First-principles data

neutral Si–N hydrolysis of SiF$_{3}$-NHSiH$_{3}$ (Si3N4 cluster model) in water, 1 further explicit water, in pure water, associative path | r2SCAN-D4/SMD//B3LYP-D4 (remark: this method missed its lab check; no saddle was found, so a constrained structure stands in for it) | Gibbs energy of the third transition state relative to the separated reactants (Si-N breaks, 25 °C): -13.3 kJ/mol